## α-cristobalite SiO2(101) with 4.9 Si-CH3 per nm², recoil ejection of H from the surface, kick along the outward normal to the H atom, which has 1 H-C bond to the surface and is outermost, 1.63 nm² cell at 0 K
r2SCAN+rVV10 on r2SCAN geometries results
remark: not checked against measurements
vertical dissociation energy for removing a neutral hydrogen atom at fixed geometry: 4.85 eV

## pristine copper (110) surface, recoil ejection of Cu from the surface, kick along the outward normal to the Cu atom, which has 11 Cu-Cu bonds to the surface and lies 1.14 Å below the highest atom, 0.72 nm² cell at 0 K
PBEsol on r2SCAN geometries results
remark: the same calculation in r2SCAN missed its lab check on differences between elements' cohesive energies
vertical dissociation energy for removing a neutral copper atom at fixed geometry: 5.25 eV

## Si(100)-(2×1) surface with all dimers doubly occupied by F (one per dimer atom), recoil ejection of SiF from the surface, kick along the outward normal to the group SiF as a whole, which has 3 Si-Si bonds to the surface and whose Si lies 1.51 Å below the highest atom, 1.18 nm² cell at 0 K
r2SCAN+rVV10 on r2SCAN geometries results
remark: the same calculation in r2SCAN missed its lab check on differences between elements' cohesive energies
ΔE for removal of neutral SiF to infinity (all atoms frozen): 6.41 eV

## initially clean TiN(100) with 5.6 O atoms added per nm², recoil ejection of O from the surface, kick along the outward normal to the O atom, which has 2 O-Ti bonds to the surface and is outermost, 0.71 nm² cell at 0 K
RPBE on r2SCAN geometries results
remark: not checked against measurements
vertical dissociation energy for removing a neutral oxygen atom at fixed geometry: 8.14 eV

## β-Si3N4(10-10) with 4.5 NH2 and 4.5 NH per nm², recoil ejection of H from the surface, kick along the outward normal to the H atom, which has 1 H-N bond to the surface and is outermost, 1.32 nm² cell at 0 K
RPBE on r2SCAN geometries results
remark: not checked against measurements
vertical dissociation energy for removing a neutral hydrogen atom at fixed geometry: 4.66 eV

## (100) face of Si₀.₅Ge₀.₅ with a dimer reconstruction of 2×1 periodicity and one chemisorbed hydrogen per dimer atom, recoil ejection of GeH from the surface, kick along the outward normal to the group GeH as a whole, which has 1 Ge-Ge and 2 Ge-Si bonds to the surface and whose Ge lies 1.46 Å below the highest atom, 1.22 nm² cell at 0 K
PBEsol on r2SCAN geometries results
remark: not checked against measurements
ΔE for removal of neutral GeH to infinity (all atoms frozen): 6.31 eV